{"formula": "NbW6Mo", "sg": "P4/mmm", "case": "Sc substituting for Nb, 1 in 4", "xc": "MACE-MPA-0 (machine-learned potential)", "energy of substitution [eV]": 0.88}